Compound; Space group; Method; Result
Sn4AsTeSe2; P2/m; r²SCAN+rVV10; cell volume per atom 26.9 A^3/atom
Rh2AuAl3; P4/mmm; r²SCAN; "minimum Rh–Al interatomic distance 2.57 angstrom; minimum Au–Al interatomic distance 2.76 angstrom"